First-principles data

Within r²SCAN+rVV10 with HSE06 band edges, a selenium vacancy ($\mathrm{V_{Se}}$) in ordered GeSe$_{0.5}$S$_{0.5}$ in Pmc2$_{1}$ is found to have a zero phonon line (electron capture at charge +1) of 1.17 eV, a relaxation energy (electron capture at charge +1) of 0.44 eV, a mean phonon energy (electron capture at charge +1) of 11 meV, a lower bound on the Huang Rhys factor (electron capture at charge +1) of 41.4, a classical barrier to nonradiative capture (electron capture at charge +1) of 0.30 eV and an emission peak if radiative (electron capture at charge +1) of 0.73 eV.